Computed values

Crystal & System & Method & Lattice constant a [Å] & Lattice constant b [Å] & Mean distance to the nearest neighbour [Å] & Height between the outermost atoms [Å] \\
\hline
LiInF$_3$ & (001)-oriented film, thickness t ≈ 13 Å (ordered-cell indices) & GGA-PBEsol & 4.989 & 5.385 & 1.946 & 12.32 \\